Calculations on monoclinic ScMoO₄ (C2/m) with r²SCAN yield a ρ of 4.94 g cm⁻³, an energy relative to competing phases of 50 meV atom⁻¹ and a crystal binding energy relative to isolated atoms of 6.31 eV/atom.

With r2SCAN+rVV10, we obtain for greenockite (CdS) a ρ of 4.79 g cm⁻³, an energy relative to competing phases of -395 meV atom⁻¹ and a crystal binding energy relative to isolated atoms of 2.99 eV/atom. Experimentally, CdS (P63mc) has a density of 4.82 g/cm³ (hexagonal, 298 K) and a cohesive energy of 2.84 eV per atom (heats of formation).

With r²SCAN, we obtain for KLiTe (P4/nmm) a ρ of 3.20 g cm⁻³, an energy relative to competing phases of -57 meV atom⁻¹ and a crystal binding energy relative to isolated atoms of 2.83 eV/atom.

With r2SCAN+rVV10, we obtain for tetragonal Hf₂SnSb₃ (P-4m2) a ρ of 9.89 g cm⁻³, an energy relative to competing phases of 24 meV atom⁻¹, a crystal binding energy relative to isolated atoms of 4.65 eV/atom and an electronic DOS g(EF) of 0.30 per eV per atom.

With r2SCAN+U, we obtain for tetragonal KNa₂CrO₄ (I-42m) a ρ of 2.83 g cm⁻³ and an energy relative to competing phases of 2 meV atom⁻¹.

With HSE06, we obtain for tetragonal TbAgSe₂ (I4₁md) a ρ of 7.03 g cm⁻³ and an energy relative to competing phases of 37 meV atom⁻¹. When TbAgSe2 (tetragonal, AgYbS2 type, I41md) is measured, the density is 7.17 g/cm³ (X-ray).

With r2SCAN+rVV10, we obtain for orthorhombic SrZrSe₃ (Pnma) a ρ of 5.36 g cm⁻³, an energy relative to competing phases of 0 meV atom⁻¹ and a crystal binding energy relative to isolated atoms of 5.10 eV/atom.

With r²SCAN, we obtain for Th3IrSe2 (C2/m) a ρ of 10.53 g cm⁻³, an energy relative to competing phases of -15 meV atom⁻¹, a crystal binding energy relative to isolated atoms of 6.58 eV/atom and an electronic DOS g(EF) of 0.46 per eV per atom.